Computed values

gas-phase dissociation SiH2(NHtBu)2⁺ → SiH(NHtBu)2 + H⁺ by ωB97M-V//ωB97X-D3(BJ) (remark: not checked against measurements) → ΔE of dissociation at 0 K 9.51 eV
gas-phase dissociation In(CH2SiMe3)Cl2⁺ → InCl2⁺ + CH2SiMe3 by ωB97M-V//ωB97X-D3(BJ) (remark: not checked against measurements) → ΔE of dissociation at 0 K 1.73 eV